Calculated properties

Compound  Symmetry  Case  Theory  Remark  Result
Cs2Na2Mg4Sb3As  I4mm  -  PET-OMAD-S (machine-learned potential)  -  elastic constant C44 4.69 GPa; polycrystalline Poisson's ratio ν (Hill average) 0.275; longitudinal sound speed in the polycrystalline material 2.864 km s⁻¹; aggregate shear-wave velocity VS 1.597 km s⁻¹; ΘD (elastic) 166.3 K
In4AlP2As3  R3m  -  MACE-MPA-0 (machine-learned potential)  -  elastic constant C44 21.03 GPa; polycrystalline Poisson's ratio ν (Hill average) 0.325; empirically estimated Vickers hardness 3.769 GPa; longitudinal sound speed in the polycrystalline material 4.501 km s⁻¹; aggregate shear-wave velocity VS 2.293 km s⁻¹; ΘD (elastic) 254.9 K
Cu2CdSe4  I41/a  -  SevenNet-l3i5 (machine-learned potential)  doubtful: it relaxed to a cell whose proportions differ from the given one's by over 8%  elastic constant C44 2.62 GPa; polycrystalline Poisson's ratio ν (Hill average) 0.424; longitudinal sound speed in the polycrystalline material 3.014 km s⁻¹; aggregate shear-wave velocity VS 1.097 km s⁻¹; ΘD (elastic) 132.3 K
Mn3Fe7Co2Pd2  P4mm, tetragonal  -  SevenNet-l3i5 (machine-learned potential)  -  elastic constant C44 101.9 GPa; polycrystalline Poisson's ratio ν (Hill average) 0.360; longitudinal sound speed in the polycrystalline material 6.283 km s⁻¹; aggregate shear-wave velocity VS 2.941 km s⁻¹; ΘD (elastic) 432.4 K
Sr5Pt2Sn  I4/mcm, tetragonal  -  SevenNet-l3i5 (machine-learned potential)  -  elastic constant C44 13.65 GPa; polycrystalline Poisson's ratio ν (Hill average) 0.311; longitudinal sound speed in the polycrystalline material 2.819 km s⁻¹; aggregate shear-wave velocity VS 1.477 km s⁻¹; ΘD (elastic) 152.9 K
MgHf2Ni9  P4/mmm  -  PET-OMat-S (machine-learned potential)  -  elastic constant C44 107.3 GPa; polycrystalline Poisson's ratio ν (Hill average) 0.287; longitudinal sound speed in the polycrystalline material 5.167 km s⁻¹; aggregate shear-wave velocity VS 2.822 km s⁻¹; ΘD (elastic) 403.0 K
AuCu  Pm-3m, cubic  on the lattice of PdCu  DFT-r2SCAN  -  elastic constant C44 115.9 GPa; polycrystalline Poisson's ratio ν (Hill average) 0.429
Ti3ZrBi2P2  P3m1, trigonal  -  PET-OMat-S (machine-learned potential)  -  elastic constant C44 82.04 GPa; polycrystalline Poisson's ratio ν (Hill average) 0.274; longitudinal sound speed in the polycrystalline material 4.820 km s⁻¹; aggregate shear-wave velocity VS 2.691 km s⁻¹; ΘD (elastic) 329.7 K
V5WFe4  P4/mmm, tetragonal  -  PET-OMat-S (machine-learned potential)  -  elastic constant C44 69.78 GPa; polycrystalline Poisson's ratio ν (Hill average) 0.346; longitudinal sound speed in the polycrystalline material 5.782 km s⁻¹; aggregate shear-wave velocity VS 2.805 km s⁻¹; ΘD (elastic) 404.0 K
YTlB2O6  R-3, rhombohedral  -  MACE-MPA-0+D3(BJ) (machine-learned potential)  -  elastic constant C44 46.13 GPa; polycrystalline Poisson's ratio ν (Hill average) 0.338; longitudinal sound speed in the polycrystalline material 5.767 km s⁻¹; aggregate shear-wave velocity VS 2.851 km s⁻¹; ΘD (elastic) 417.5 K
MoCo2Ti  I4/mmm, tetragonal  -  MACE-MPA-0 (machine-learned potential)  -  elastic constant C44 59.14 GPa; polycrystalline Poisson's ratio ν (Hill average) 0.360; longitudinal sound speed in the polycrystalline material 5.702 km s⁻¹; aggregate shear-wave velocity VS 2.668 km s⁻¹; ΘD (elastic) 379.7 K
CdHg2ZnTe4  I-4  -  DFT-PBEsol  -  elastic constant C44 22.72 GPa; polycrystalline Poisson's ratio ν (Hill average) 0.336; longitudinal sound speed in the polycrystalline material 3.069 km s⁻¹; aggregate shear-wave velocity VS 1.526 km s⁻¹; ΘD (elastic) 159.4 K
Ti3Ni13  P-6m2  -  MACE-MPA-0 (machine-learned potential)  -  elastic constant C44 67.92 GPa; polycrystalline Poisson's ratio ν (Hill average) 0.308; longitudinal sound speed in the polycrystalline material 5.980 km s⁻¹; aggregate shear-wave velocity VS 3.151 km s⁻¹; ΘD (elastic) 463.9 K
InGa3As3Sb  P3m1, trigonal  -  BEEF-vdW  -  elastic constant C44 24.42 GPa; polycrystalline Poisson's ratio ν (Hill average) 0.254; empirically estimated Vickers hardness 4.322 GPa; longitudinal sound speed in the polycrystalline material 4.125 km s⁻¹; aggregate shear-wave velocity VS 2.369 km s⁻¹; ΘD (elastic) 260.2 K
Pd6InSb  P4/mmm  -  PET-OMAD-S (machine-learned potential)  -  elastic constant C44 71.91 GPa; polycrystalline Poisson's ratio ν (Hill average) 0.339; longitudinal sound speed in the polycrystalline material 4.608 km s⁻¹; aggregate shear-wave velocity VS 2.277 km s⁻¹; ΘD (elastic) 304.0 K
Sr2PtH4  I4/mmm, tetragonal  -  SevenNet-l3i5+D3(BJ) (machine-learned potential)  -  elastic constant C44 21.31 GPa; polycrystalline Poisson's ratio ν (Hill average) 0.266; longitudinal sound speed in the polycrystalline material 3.413 km s⁻¹; aggregate shear-wave velocity VS 1.929 km s⁻¹; ΘD (elastic) 264.3 K
Sr4CaCu  P4/mmm, tetragonal  -  DFT-HSE06  -  elastic constant C44 5.21 GPa; polycrystalline Poisson's ratio ν (Hill average) 0.369; longitudinal sound speed in the polycrystalline material 2.669 km s⁻¹; aggregate shear-wave velocity VS 1.216 km s⁻¹; ΘD (elastic) 115.2 K
Rb2KCu3Bi2  R-3m, rhombohedral  -  MACE-MPA-0 (machine-learned potential)  -  elastic constant C44 6.60 GPa; polycrystalline Poisson's ratio ν (Hill average) 0.354; longitudinal sound speed in the polycrystalline material 2.306 km s⁻¹; aggregate shear-wave velocity VS 1.097 km s⁻¹; ΘD (elastic) 115.0 K
Np2Pt2Tl  P4/mbm  -  MACE-MPA-0 (machine-learned potential)  not the ground state  elastic constant C44 35.66 GPa; polycrystalline Poisson's ratio ν (Hill average) 0.363; longitudinal sound speed in the polycrystalline material 3.066 km s⁻¹; aggregate shear-wave velocity VS 1.423 km s⁻¹; ΘD (elastic) 168.3 K
NiPd2Fe  P4/mmm, tetragonal  -  MACE-MPA-0 (machine-learned potential)  -  elastic constant C44 108.4 GPa; polycrystalline Poisson's ratio ν (Hill average) 0.301; longitudinal sound speed in the polycrystalline material 5.274 km s⁻¹; aggregate shear-wave velocity VS 2.813 km s⁻¹; ΘD (elastic) 391.3 K
BaMgAg2P2O8  P-3, trigonal  -  SevenNet-0 (machine-learned potential)  -  elastic constant C44 31.82 GPa; polycrystalline Poisson's ratio ν (Hill average) 0.319; longitudinal sound speed in the polycrystalline material 4.989 km s⁻¹; aggregate shear-wave velocity VS 2.572 km s⁻¹; ΘD (elastic) 363.4 K
ZrNbSi2Bi2  P4mm, tetragonal  -  PET-OMAD-S (machine-learned potential)  -  elastic constant C44 88.87 GPa; polycrystalline Poisson's ratio ν (Hill average) 0.230; longitudinal sound speed in the polycrystalline material 4.796 km s⁻¹; aggregate shear-wave velocity VS 2.840 km s⁻¹; ΘD (elastic) 344.8 K
B2 VRu  Pm-3m  started as P4/mmm  DFT (LDA)  -  elastic constant C44 109.2 GPa; energy relative to the CsCl-type phase 0.00 meV atom⁻¹; polycrystalline Poisson's ratio ν (Hill average) 0.370; longitudinal sound speed in the polycrystalline material 6.349 km s⁻¹; aggregate shear-wave velocity VS 2.887 km s⁻¹; ΘD (elastic) 413.8 K
Pt5CuP  P4/mmm, tetragonal  -  PET-MAD-S 1.6 (machine-learned potential)  -  elastic constant C44 64.29 GPa; polycrystalline Poisson's ratio ν (Hill average) 0.339; longitudinal sound speed in the polycrystalline material 4.246 km s⁻¹; aggregate shear-wave velocity VS 2.094 km s⁻¹; ΘD (elastic) 285.1 K